DFT results

transition-state theory on RPBE//r2SCAN+rVV10 predicts that the etch step *SnF2 + HCl(g) → *SnF2-Cl + H (on 1 O) (HCl splitting its H-Cl bond) on SnO₂(110) (rutile) with a fluorinated surface of 4.7 terminal and 4.7 bridging F per square nanometre (site Sn initially bonded to O at 2.02, 2.02, 2.03, 2.03 Å and F at 2.08, 2.08 Å, 1.29 nm² cell) (remark: not checked against measurements; sensitive to the slab's thickness) has a log10 of the forward rate per vacant site (s⁻¹) from the gas at a reactant partial pressure of 1 Torr and 25 °C of -28.8, a log10 of the forward rate per vacant site (s⁻¹) from the gas at a reactant partial pressure of 1 Torr and 250 °C of -15.5 and a log10 of the forward rate per vacant site (s⁻¹) from the gas at a reactant partial pressure of 1 Torr and 600 °C of -8.4. HSE06 + one-dimensional multiphonon theory gives Fe on the Zr site (FeZr) in monoclinic O₂Zr (P2₁/c) (total magnetization (μB): 4 for q = 0, 5 for q = -1) (remark: the spin is unsure; the host also self-traps holes; from an extrapolated curve; near or past the s-wave limit, so it only shows fast capture; such values missed their lab check badly, and real capture can be far faster) a direct multiphonon hole capture cross-section at 300 K, charge state -1 of 3.1e-14 cm², a direct multiphonon hole capture cross-section at 150 K, charge state -1 of 6.9e-14 cm², a direct multiphonon hole capture cross-section at 450 K, charge state -1 of 1.9e-14 cm², a direct multiphonon hole capture coefficient at 300 K for the defect in charge state -1 of 2e-07 cm³/s and an activation energy of the hole capture cross section near 300 K for charge state -1 of -0.03 eV. PBEsol on HSE06 geometries predicts that B on the Ga site adjacent to antisite Ga on the As sublattice (BGa–GaAs) in zinc-blende AsGa (F4̄3m) (charge +1, spin 1/2, about Cs symmetry, nucleus: As with 4 Ga at 2.44 to 2.47 Å, 4.04 Å from the atom with the most spin, mean of 2 alike) (remark: probably depends on the cell's size; the isotropic part lacks core polarization; in a test radical the isotropic part was over 25% off the all-electron value) has a ⁷⁵As isotropic hfcc of 34.6 MHz and an axial component T of the As-75 hyperfine tensor (A∥ = a_iso + 2T) of 23.8 MHz. DD-PBE0 on HSE06 geometries gives Sn on the Hf site adjacent to W on the Hf site (SnHf–WHf) in baddeleyite-type HfO₂ (charge -1, spin 1/2, about C1 symmetry, nucleus: O with 3 Hf at 2.09 to 2.20 Å and 1 Sn at 2.39 Å, 4.11 Å from the atom with the most spin) (remark: this charge is never the stable one; may be spin-contaminated) a ¹⁷O A_iso of 55.0 MHz, an axial component of the ¹⁷O hyperfine tensor, (A∥ − A_iso)/2 of 5.43 MHz, a ¹⁷O quadrupolar coupling constant CQ of -1.14 MHz and a net unpaired spin inside the atomic Voronoi polyhedron of -0.050 electrons. ωB97M-V/SMD//B3LYP-D4 gives the intermediate of the Ge(OH)₃-OGe(OH)₃ + F⁻ reaction (Ge–O cleavage, aqueous, GeO₂ cluster model) (2 further explicit waters, etchant at 1 mol/L, associative path; at this point: adduct) a Wiberg bond order (WBO) of the germanium–oxygen bond to the leaving group of 0.55, an IAO atomic charge at the Ge centre of 1.76 e, a leaving-oxygen IAO charge of -0.95 e and a Ge-F Wiberg bond order (new bond) of 0.48. LAK on r2SCAN geometries predicts that a Ga atom (bonded to 4 O; 2.41 Å from the defect) at an O vacancy holding one H (charge -1; as H on metal; the missing O was bonded to 3 Ga; nearest metals Ga at 1.4 Å, Ga at 1.9 Å, Ga at 2.0 Å, Ga at 3.2 Å and Ga at 3.5 Å) in a-InGaO (In:Ga = 1:5) (remark: such values missed their lab check; a learned potential made the glass; metals trap two of the electrons, and in HSE06 such forms are almost never as stable as charge +1; the sign means little, as η is near 1) has a C_Q (e²qQ/h) of ⁷¹Ga of -12.9 MHz. rev-vdW-DF2 predicts that a 2-atom Ni cluster on monolayer 1T-PtSe2 (lowest form found, unreacted with the surface) (remark: the same calculation in r2SCAN+rVV10 missed its lab check; rests on an intact structure that is metastable against reacting with the surface; the program warned about an electronic state; a cluster changed between flat and heaped in this method) has a binding energy per atom relative to free atoms (positive = bound) of 3.01 eV. RPBE//rev-vdW-DF2 gives the reaction Ir(C2H4)2(Cp)* → Ir(C2H4)2* + (Cp)* on Ir(100) (remark: DFT didn't follow the whole path) a forward activation barrier from the adsorbed reactant of 0.18 eV and an apparent activation energy relative to the gas-phase reactant of 0.27 eV. HSE gives Hf on the Si site adjacent to Hf on the Si site (HfSi–HfSi) in alpha-quartz O₂Si (charge +1, spin 1/2, about C1 symmetry, nucleus: Si with 4 O at 1.61 Å, 4.22 Å from the atom with the most spin) a net unpaired spin inside the atomic Voronoi polyhedron of 0.000 electrons. HSE06 (partly with r2SCAN force constants) + T-matrix predicts that substitutional Pt (PtSi) in diamond cubic Si (charge state +1, 1 unpaired electron) (remark: not checked against measurements; leaves out scattering by the defect's spin or reorientation; rough, as its electronic state depends on the k-points) has a lowest frequency of resonant phonon scattering, identified from phase shifts, sharp or broad of 1.6 THz. RPBE ΔSCF on r2SCAN+rVV10 geometries gives a C atom (bonded to 3 H and N; one of 8 alike) of intact adsorbed Sn(NMe2)4 on bare TiN(100) (coverage 0.86 per nm²) (remark: not checked against measurements; at best metastable, as a reacted form is lower; the hole is probably overscreened in this small cell) a vacuum-referenced C 1s binding-energy shift (using the adsorbate-free surface work function) relative to C bonded to 3 H and N in gaseous Sn(NMe2)4 of -1.63 eV. PBEsol on HSE06 geometries gives Mo on Ti's site in rutile TiO2 (P42/mnm) (charge -1, spin 3/2, about D2h symmetry, nucleus: Mo with 6 O at 2.05 to 2.06 Å, part of the defect and with the most spin) (remark: transition-metal guests' couplings missed their lab check; the orbital term is left out, and may be large) an A_iso(⁹⁵Mo) of 43.0 MHz and a molybdenum-95 axial hyperfine coupling b (A∥ = a + 2b) of 1.16 MHz. r2SCAN on r2SCAN+rVV10 geometries gives a C atom (in C12H10Co2O6; bonded to O, C and 2 Co) of reacted dicobalt hexacarbonyl tert-butylacetylene (rearranged) on Mo(110) with one threefold-site O atom per two top-layer Mo atoms (2×1 periodicity) (areal coverage of 0.55 per square nanometer) (remark: other products may be lower) a C Bader charge (ground state) of 0.38 e, a Bader charge of C with the core hole (hole charge included) of -0.45 e and a ΔN_Bader of the adsorbate (core-hole state minus ground state, overestimates charge transfer) of 0.78. ωB97M-V with measured sublimation enthalpies and rev-vdW-DF2's formation energy of the solid predicts that the reaction Ni(tmeda)Cl2(g) + 3 Al(CH3)3(g) → NiAl(s) + 2 Al(CH3)2Cl(g) + tmeda(g) + 5 CH3(g) (tmeda: tetramethylethylenediamine) (remark: this method missed its lab check) has a change in enthalpy on reaction, ΔH, at 298 K of 6.22 eV. ωB97X-D3(BJ) gives the transition state of the gas-phase abstraction Nb(CH3)3Cl2 + NH2 → Nb(CH2)(CH3)2Cl2 + NH3 (doublet path) a r_C–H (breaking bond) of 1.29 Å, a C-H Mayer bond order (breaking bond) of 0.55, a forming N–H bond length of 1.31 Å and a Mayer bond order between the bond-forming N and H atoms of 0.50. GGA-PBEsol predicts that aluminum at the [11̄0] tilt Σ11 (113) symmetric coincidence-site-lattice grain boundary in FCC Au (0.71 nm² per solute atom) (remark: only its sign in r2SCAN was checked against measurements; a lower, rearranged form isn't counted) has a Rice-Wang change in work of separation per solute atom, solute at its most stable site on either fracture surface (negative if embrittling) of -0.10 eV. DD-PBE0 on HSE06 geometries gives Fe on the Ga site adjacent to Sc on the Ga site (FeGa–ScGa) in wurtzite GaN (charge 0, spin 5/2, about C1 symmetry, nucleus: N with 3 Ga at 1.94 to 1.95 Å and 1 Fe at 1.97 Å, 1.97 Å from the atom with the most spin, mean of 2 alike) an isotropic hyperfine parameter A_iso of ¹⁴N of 4.79 MHz, a ¹⁴N dipolar HFCC A_dip (A∥ = A_iso + 2A_dip) of 0.96 MHz, a ¹⁴N NQCC of -0.74 MHz and a net unpaired spin inside the atomic Voronoi polyhedron of 0.168 electrons. LAK with a full core hole on r2SCAN geometries predicts that an O atom (neighbours Ga at 1.78 Å (which has 4 O), Ga at 1.83 Å (4 O), Zn at 2.00 Å (4 O)) in amorphous Ga-Zn oxide (Ga:Zn = 1:5) (defect-free, quenched sample 1, 1 eV broadening, energy scale calibrated to ZnO's measured peak) (remark: such values missed their lab check; a learned potential made the glass) has an O K-edge onset energy (σ = 0.25 Mb) of 532.35 eV, an O K-edge absorption centroid position in the 528–548 eV window of 538.90 eV, an energy of the 1st of 4 peaks in the oxygen K-edge X-ray absorption spectrum of 534.4 eV, an absorption peak position E_peak at the O K edge (peak 2 of 4) of 536.7 eV, an O K-edge absorption peak energy (3rd of 4 peaks) of 541.0 eV and an energy of the 4th of 4 peaks in the oxygen K-edge X-ray absorption spectrum of 544.8 eV. r2SCAN ΔSCF on r2SCAN+rVV10 geometries gives an Al atom (bonded to C and 2 Cl, and to Co of the surface) of intact adsorbed AlMeCl2 on clean Si-Co-Si trilayer-terminated CoSi₂(111) (areal coverage of 0.91 per square nanometer) (remark: not checked against measurements; at best metastable, as a reacted form is lower) a core-level Al 2p3/2 binding-energy shift (relative to Al bonded to C and 2 Cl in gaseous AlMeCl2, after adding the adsorbate-free surface's work function) of -2.77 eV, an initial-state part of the Al 2p3/2 shift (relative to Al bonded to C and 2 Cl in gaseous AlMeCl2, after adding the adsorbate-free surface's work function) of -0.03 eV and a final-state (screening) part of the Al 2p3/2 shift (relative to Al bonded to C and 2 Cl in gaseous AlMeCl2, after adding the adsorbate-free surface's work function) of -2.74 eV. r2SCAN on HSE06 geometries gives Cd on Si's site in zinc-blende SiGe (F-43m) (an ordered alloy, charge -1, spin 1/2, about Cs symmetry, nucleus: Ge with 3 Si at 2.36 to 2.39 Å and 1 Cd at 2.52 Å, 4.14 Å from the atom with the most spin, mean of 2 alike) (remark: sensitive to the k-mesh) a net unpaired spin inside the atomic Voronoi polyhedron of 0.034 electrons. r²SCAN predicts that a Zn atom (bonded to 4 O; 2.59 Å from the defect) at interstitial H (charge -1; as H on metal; nearest metals Zn at 1.7 Å, Zn at 1.7 Å, Zn at 2.6 Å, Ga at 2.7 Å and Zn at 2.7 Å) in a-GaZnO (Ga:Zn = 1:2) (remark: not checked against measurements; a learned potential made the glass; usually not the lowest form at this charge; without the cell's charged background, about 0.2 eV higher per unit of positive charge; with the core hole its sign may differ) has a Zn 1s binding energy shift without final-state effects, relative to the Zn average in the defect-free film of 0.27 eV and a ΔEB(Zn 1s, initial state) with respect to the same site in the defect-free cell of -0.09 eV. PBEsol on r2SCAN geometries gives Biᵢ migration in N₆Ta₅ (P6₃/mcm) (remark: not checked against measurements) a true interstitial energy above the ground-state configuration on a host lattice site of 0.25 eV. LC-ωPBE-D3(BJ)/SMD//B3LYP-D4 predicts that Si-H oxidation in Si(SiH₃)₂(OH)-H by H₂O₂ with HF in water (Si cluster model) (multi-step oxidation pathway, 3 extra explicit waters, 1 mol L⁻¹ pre-associated etchant) (remark: this method missed its lab check) has a reactant-complex free energy at 25 °C, referenced to the free reactants of 14.9 kJ/mol, a Gibbs free energy change for forming the intermediate adduct from the separated reactants at 25 °C of 65.7 kJ/mol, a relative Gibbs free energy of transition state 2 vs. separated reactants, H–O bond forming, Si–H and O–O bonds breaking and 3 H transfers, at 25 °C of 127.0 kJ/mol and a Gibbs free energy of the product complex relative to the separated reactants at 25 °C of -424.6 kJ/mol. r2SCAN+rVV10 gives Sr/Ta co-substituted Pca2₁ ZrO₂ (Sr on 6.25% of cation sites, Ta on 12.5% of cation sites) (0 GPa, one Zr₂₆Ta₄Sr₂O₆₄ quasirandom supercell, spatially uniform +P to −P switching, tetragonal pathway) (remark: this method missed its lab check; probably an upper bound; the tetragonal structure is distorted; real films switch at far lower fields) a homogeneous-switching coercive field from the path's steepest slope, forward of 9.5 MV/cm and an ideal coercive field from the steepest point of the switching energy profile, backward of 8.7 MV/cm.